{"formula": "bare m-ZrO2(-111) surface", "case": "surface Zr atom (bonded to 7 O, and to O of the adsorbate; 1.5 Å below the adsorbate-free surface's top heavy atom) beside intact adsorbed O3, θ = 0.75 nm⁻²", "xc": "r2SCAN ΔSCF on r2SCAN+rVV10 geometries", "remark": "its lab check passed, but had no case like this; less sure for a transition metal in a compound", "ΔE_B(Zr 3d5/2) relative to the substrate line [eV]": 0.02, "Zr 3d5/2 XPS shift due to initial-state effects, measured from the substrate's own peak [eV]": 0.00, "core-hole screening contribution to the Zr 3d5/2 BE shift relative to the substrate signal [eV]": 0.02}